First-principles data

PBEsol on r2SCAN geometries run on TiC (Fm-3m), Ta on Ti's site (remark: not checked against measurements) finished: heat of solution of tantalum (references: bulk Ta and bulk Ti) = -0.09 eV